TaHf₅C₆ (C2/m, No. 12) by PBEsol → density of electronic states g(E) within roughly 0.4 eV on either side of the Fermi level 0.173 states/eV per atom
Fe5Ni6Al (Immm) by HSE06 → density of electronic states g(E) within roughly 0.4 eV on either side of the Fermi level 0.281 states/eV per atom, spin polarization ratio near the Fermi energy -24.84 %, maximum local spin moment 3.344 Bohr magnetons